Ba3 O1 S2 in P-3m1, P-3m1 order with 17% unlike pairs by hybrid DFT (HSE06) → E_form -2.32 eV atom⁻¹
Y3AlO6 in R3, at 12 GPa by AM05 (remark: doubtful) → directionally averaged hole effective mass (harmonic mean) 1.193 m_0